Simulation summary

## orthorhombic silicon disulfide, point defect Pb_Si, dopant: Pb, 25%
HSE06+D3 results
cell length a: 5.597 Å
b: 10.08 Å
c lattice constant: 5.872 Å
mean distance between the dopant and its 4 nearest neighbours: 2.482 Å
change in cell volume per atom: 5.556 %

## InGaZnO4 (IGZO) (R3m)
r²SCAN results
cell length a: 3.311 Å
c lattice constant: 25.76 Å